{"formula": "RbAu2PSe4", "sg": "I222", "case": "(001) in-plane biaxial strain of +2.25%", "xc": "MVS", "hole effective mass mh* harmonically averaged over directions [m_e]": 0.723}
{"formula": "Pb2Sn4Zn2SeS7", "sg": "P1", "xc": "PET-OMAD-S (machine-learned potential)", "volume per atom [Å^3/atom]": 24.3}
{"formula": "Lu3AlO", "sg": "Pm-3m", "xc": "r²SCAN", "E_f [eV/atom]": -1.41}
{"formula": "Cd5Hg2Te7", "sg": "R3m", "case": "(0001) in-plane biaxial strain of +1.5%", "xc": "GGA-PBEsol", "volume per atom [Å^3/atom]": 34.9}
{"formula": "AlB2N3", "sg": "C2/m", "xc": "r²SCAN+rVV10", "smallest first-neighbour distance of nitrogen [Å]": 1.410, "longest N bond length in the first coordination shell [Å]": 1.515}
{"formula": "B4N2PAs", "sg": "Pmm2", "xc": "RPA@r²SCAN", "E_f [eV/atom]": -0.08}
{"formula": "MgCu2-type ScNi2", "case": "under uniaxial strain of +2% in the [001] direction", "xc": "PET-OMAD-S (machine-learned potential)", "E(ε) − E(0) [meV per atom]": 2.258, "uniaxial stress (tension positive) [GPa]": 2.751}
{"formula": "RhAgF6", "sg": "R-3", "xc": "WC", "theoretical bandgap [eV]": 0.00}
{"formula": "CsMgBiBr6", "sg": "P-31c", "xc": "GGA-PBEsol", "electron effective mass m* [m_e]": 0.95}
{"formula": "YVIr2Sb2", "sg": "Pmn2_1", "xc": "mBEEF", "electron effective mass m* [m_e]": 1.27}
{"formula": "Na6AsPS8", "sg": "Pm", "case": "under uniaxial strain of -1% in the [001] direction", "xc": "r²SCAN", "volume per atom [Å^3/atom]": 26.2}
{"formula": "CoNi3Al4", "sg": "Pmmm", "case": "(100) in-plane biaxial strain of -1%", "xc": "LDA", "DOS within ~0.2 eV of EF [states/eV per atom]": 0.503}